DFT results

## tetragonal AgCdCuSe₄Sn in I4̄, n-type carriers
HSE06 with spin–orbit coupling results
(S²σ/τ)_max at T = 300 K: 1.1 ×10¹⁰ W/(m K² s)
(S²σ/τ)_max at T = 600 K: 4.2 ×10¹⁰ W/(m K² s)
(S²σ/τ)_max at T = 900 K: 11 ×10¹⁰ W/(m K² s)

## elpasolite cesium sodium yttrium chloride
r²SCAN+rVV10 results
upper limit of the phonon spectrum: 314 cm⁻¹
highest long-wavelength LO phonon frequency ωLO: 314 cm⁻¹
average phonon frequency: 126 cm⁻¹
TD derived from the average phonon frequency: 242 K
widest phononic band gap: 33 cm⁻¹
zero-point energy (ZPE): 23.5 meV per atom